DFT results

CaLa2Bi3 (space group Immm) by r2SCAN+rVV10 -> Fermi-level density of states 0.73 per eV per atom